{"formula": "Mn3Co2Ge3", "sg": "P63/mcm", "xc": "r2SCAN", "theoretical bandgap [eV]": 0.00}
{"formula": "Al1 Ta1", "sg": "No. 194", "case": "neutral point defect Ta_Al, Ta-rich case, periodic cell with 36 atoms", "xc": "SCAN+rVV10", "remark": "doubtful: it includes the strain energy of another functional's geometry", "formation enthalpy [eV]": 0.37}
{"formula": "Cd2 S3 Se1 Zn2", "sg": "No. 42", "xc": "r2SCAN", "heat of formation [eV atom⁻¹]": -0.86}
{"formula": "TiNbMo5", "sg": "Fmm2", "case": "Cr substituting for Mo (site 4 of 5), 10% Cr", "xc": "HLE17", "mean density of states in a window of roughly ±0.4 eV centred on EF [states/eV per atom]": 0.947}